## Sc-Ni-Ga compound Sc4Ni3Ga (R-3m, no. 166)
r²SCAN results
magnetic moment: 0.00 Bohr magnetons per atom

## Hf2ZrInN (hafnium zirconium indium nitride) (Cmcm, no. 63)
r²SCAN results
magnetic moment: 0.00 Bohr magnetons per atom